First-principles data

| crystal | symmetry | theory | result |
|---|---|---|---|
| Na₂Mg₂Zr₆In₂N₃ | P3̄m1, #164 | r²SCAN | mass density 5.09 g/cm³; E_hull (compound itself excluded from the hull) 46 meV atom⁻¹; E_coh per atom 4.82 eV atom⁻¹; N(EF) 0.38 per eV per atom |
| Ho₃Cu₃AlSi₂ | P6̄2m, #189 | r²SCAN | mass density 7.88 g/cm³; E_hull (compound itself excluded from the hull) 66 meV atom⁻¹; N(EF) 0.36 per eV per atom |
| Ti₇N₆ | R3̄, #148 | r²SCAN | mass density 5.26 g/cm³; E_hull (compound itself excluded from the hull) 3 meV atom⁻¹; E_coh per atom 6.60 eV atom⁻¹; N(EF) 0.36 per eV per atom |
| Rh₂BiSb | P2₁/m, #11 | r2SCAN+rVV10 | mass density 11.24 g/cm³; E_hull (compound itself excluded from the hull) -3 meV atom⁻¹; E_coh per atom 4.62 eV atom⁻¹; N(EF) 0.42 per eV per atom |